{"formula": "LaF₃(0001)", "case": "reaction LaCl2* + F* + SiCl4(g) → LaCl3* + SiFCl3(g) at a top La atom (originally bonded to 9 F), 1.33 nm² surface cell", "xc": "r2SCAN+rVV10", "remark": "not checked against measurements", "energy of reaction for ligand uptake [eV]": -0.66}
{"formula": "surface-chlorinated monoclinic HfO₂(1̄11) (Cl coverage: 9.2 atoms/nm²)", "case": "reaction Hf(py)* + pyridine(g) → Hf(py)2* (py = pyridine) at a top Hf atom (originally bonded to 4 O and 3 Cl), 1.31 nm² surface cell", "xc": "HSE06-D3(BJ)//r2SCAN+rVV10", "remark": "not checked against measurements; a state may be metastable; crowded by its periodic images; includes the strain of a crowded layer; may include a rearrangement of the surface", "energy of reaction for ligand uptake [eV]": -0.89}
{"formula": "pristine CuO(111) surface", "case": "reaction Cu* + Hhfac(g) → Cu(hfac)* + H* (on O) at a top Cu atom (originally bonded to 3 O), 1.39 nm² surface cell", "xc": "rev-vdW-DF2//r2SCAN+rVV10", "remark": "not checked against measurements; its electronic state is in doubt; r2SCAN+rVV10 distorts this crystal's cell", "energy of reaction for ligand uptake [eV]": -1.44}
{"formula": "HfF4(100)", "case": "reaction Hf(Me2amd)* + F* + H(Me2amd)(g) → Hf(Me2amd)2* + HF(g) (Me2amd = N,N'-dimethylacetamidinate) at a top Hf atom (originally bonded to 6 F), 1.52 nm² cell", "xc": "rev-vdW-DF2//r2SCAN+rVV10", "remark": "not checked against measurements; a state may be metastable", "energy of reaction for ligand uptake [eV]": 0.40}
{"formula": "fluorinated β-Ga2O3(010), with 11.6 F per nm²", "case": "reaction Ga* + F* + Sn(acac)2(g) → Ga(acac)* + SnF(acac)(g) at a top Ga atom (originally bonded to 3 F and 2 O), 1.37 nm² cell", "xc": "rev-vdW-DF2//r2SCAN+rVV10", "remark": "not checked against measurements; the surface is metastable, as it has a lower form", "energy of reaction for ligand uptake [eV]": -1.13}
{"formula": "δ-ZnCl2(100)", "case": "reaction Zn(CH3CN)* + CH3CN(g) → Zn(CH3CN)2* at a top Zn atom (originally bonded to 4 Cl), 1.82 nm² cell", "xc": "ωB97M-V//r2SCAN+rVV10", "remark": "not checked against measurements; a state may be metastable", "energy of reaction for ligand uptake [eV]": -0.47}
{"formula": "CuCl₂(001)", "case": "reaction Cu(NMe3)* + NMe3(g) → Cu(NMe3)2* at a top Cu atom (originally bonded to 4 Cl), 1.67 nm² surface cell", "xc": "HSE06-D3(BJ)//r2SCAN+rVV10", "remark": "not checked against measurements; a lower magnetic state may exist; a state may be metastable; its electronic state is in doubt", "energy of reaction for ligand uptake [eV]": -0.03}
{"formula": "ZnF₂(110)", "case": "reaction Zn* + pyridine(g) → Zn(py)* (py = pyridine) at a top Zn atom (originally bonded to 5 F), 1.65 nm² surface cell", "xc": "RPBE//r2SCAN+rVV10", "remark": "not checked against measurements", "energy of reaction for ligand uptake [eV]": -0.73}
{"formula": "YF3(010)", "case": "reaction Y* + pyridine(g) → Y(py)* (py = pyridine) at a top Y atom (originally bonded to 8 F), 1.66 nm² cell", "xc": "HSE06-D3(BJ)//r2SCAN+rVV10", "remark": "not checked against measurements", "energy of reaction for ligand uptake [eV]": -1.12}
{"formula": "GaF3(01-12) with one added GaF3 unit", "case": "reaction Ga* + F* + HCl(g) → GaCl* + HF(g) at the added Ga atom (originally bonded to 6 F), 2.01 nm² cell", "xc": "r2SCAN+rVV10", "remark": "not checked against measurements", "energy of reaction for ligand uptake [eV]": -0.31}
{"formula": "pristine CaO(100) surface", "case": "reaction Ca(acac)* + Hacac(g) → Ca(acac)2* + H* (on O) at a top Ca atom (originally bonded to 5 O), 1.37 nm² surface cell", "xc": "ωB97M-V//r2SCAN+rVV10", "remark": "not checked against measurements", "energy of reaction for ligand uptake [eV]": -2.23}
{"formula": "HfF₄(100)", "case": "reaction Hf* + F* + Ga(NMe2)3(g) → Hf(NMe2)* + GaF(NMe2)2(g) at a top Hf atom (originally bonded to 6 F), 1.52 nm² surface cell", "xc": "RPBE//r2SCAN+rVV10", "remark": "not checked against measurements", "energy of reaction for ligand uptake [eV]": 0.26}
{"formula": "non-crystalline AlOF", "case": "reaction Al(NMe2)2* + F* + Ga(NMe2)3(g) → Al(NMe2)3* + GaF(NMe2)2(g) at a top Al atom (originally bonded to 4 F and 2 O), restructured surface, 1.39 nm² supercell", "xc": "HSE06-D3(BJ)//r2SCAN+rVV10", "remark": "not checked against measurements; a state may be metastable; one site of one small amorphous model", "energy of reaction for ligand uptake [eV]": 2.30}
{"formula": "SnF₄(001)", "case": "reaction Sn(CH3)2* + F* + Al(CH3)3(g) → Sn(CH3)3* + AlF(CH3)2(g) at a top Sn atom (originally bonded to 6 F), 1.65 nm² surface cell", "xc": "ωB97M-V//r2SCAN+rVV10", "remark": "not checked against measurements; a state may be metastable", "energy of reaction for ligand uptake [eV]": -0.40}
{"formula": "LiF(100)", "case": "reaction Li* + F* + Sn(acac)2(g) → Li(acac)* + SnF(acac)(g) at a top Li atom (originally bonded to 5 F), 1.18 nm² surface cell", "xc": "rev-vdW-DF2//r2SCAN+rVV10", "remark": "not checked against measurements", "energy of reaction for ligand uptake [eV]": 0.79}
{"formula": "fluorinated bixbyite In2O3(111), with 3.4 F per nm²", "case": "reaction In* + F* + H(Me2amd)(g) → In(Me2amd)* + HF(g) (Me2amd = N,N'-dimethylacetamidinate) at a top In atom (originally bonded to 3 O and 3 F), 1.78 nm² cell", "xc": "rev-vdW-DF2//r2SCAN+rVV10", "remark": "not checked against measurements; a state may be metastable", "energy of reaction for ligand uptake [eV]": 0.19}